compound & system & functional & remark & result \\
\hline
amorphous SiO2 with 4.1 OH per nm² & reaction C10H23Si* + H2O → C10H24OSi + H* at a full inhibitor layer of (dimethylamino)dimethyl(octyl)silane (bound by SiMe2(nOct)(NMe2) + H* → SiC10H23* + C2H7N; 2.8 per nm²), 1.45 nm² cell & ωB97M-V//r2SCAN+rVV10 & r2SCAN+rVV10 missed its lab check on layers' densities and losses; one patch of a glass that a learned potential made; the reference surface relaxed to a lower form; the slab has a lower form & activation barrier from the adsorbed state 1.24 eV; energy of the transition state with respect to the separated reactants 0.85 eV; ΔE, separated reactants → adsorbed products -0.17 eV; overall energy change of reaction from isolated reactants to isolated products 1.28 eV; energy required to desorb the gaseous product 1.45 eV \\
F-covered TiN(111) with all sites of the next N plane occupied by F & reaction Ru(dmbd)(CO)3 → Ru(dmbd)(CO)2* + CO (Ru(dmbd)(CO)3 = tricarbonyl(2,3-dimethylbutadiene)ruthenium), A = 0.93 nm², P = 10 Pa & transition-state theory on r2SCAN+rVV10 & this method missed its lab check on sticking probabilities; a higher saddle may lie on the way; an upper limit; the final products' energy is unknown; the product isn't quite the equation's & log₁₀ of the net reaction rate per surface site (s⁻¹) at 150 °C, side reactions ignored -14.8; log₁₀ of the net reaction rate per surface site (s⁻¹) at 250 °C, side reactions ignored -12.0; log₁₀ of the net reaction rate per surface site (s⁻¹) at 350 °C, side reactions ignored -10.1; log₁₀ of the net reaction rate per surface site (s⁻¹) at 450 °C, side reactions ignored -8.7 \\
amorphous HfO2 film surface with an areal OH density of 6.7/nm² & reaction C6H4N3* + H* → benzotriazole at a full inhibitor layer of benzotriazole (bound by benzotriazole + OH* → C6H4N3* + H2O; 4.2 per nm²), supercell area of 1.19 nm² & transition-state theory on ωB97M-V//r2SCAN+rVV10 & r2SCAN+rVV10 missed its lab check on layers' densities and losses; one patch of a glass that a learned potential made & Arrhenius activation energy of the forward reaction at 250 °C 0.44 eV; log10 of the forward reaction rate constant in s⁻¹, T = 250 °C 8.2; log10 of the backward rate constant (s⁻¹) at 250 °C 10.4; Arrhenius activation energy for product desorption into the gas phase at 250 °C 1.05 eV; log10 k in s⁻¹ for the product desorption step at 250 °C 7.3 \\
bare W(110) & MoCl5 adsorbed on a full inhibitor layer of HCOOH (bound by HCOOH → CHO2* + ½ H2; 7.4 per nm²), 1.48 nm² cell & transition-state theory on optB88-vdW//r2SCAN+rVV10 & not checked against measurements; with estimated vibrations & base-10 logarithm of the rate constant for desorption of the intact molecule in s⁻¹ at 250 °C 1.3; base-10 logarithm of the rate constant for desorption of the intact molecule in s⁻¹ at 400 °C 5.2; base-10 logarithm of the rate constant for desorption of the intact molecule in s⁻¹ at 550 °C 7.6 \\
bare Ru(0001) & dimethylbis(methylcyclopentadienyl)hafnium adsorbed on a full inhibitor layer of butanethiol (bound by BuSH → C4H9S* + ½ H2; 5.7 per nm²), less one molecule per cell,, 1.57 nm² cell & r2SCAN+rVV10 & not checked against measurements & energy of molecular adsorption, with negative values meaning bound -0.70 eV \\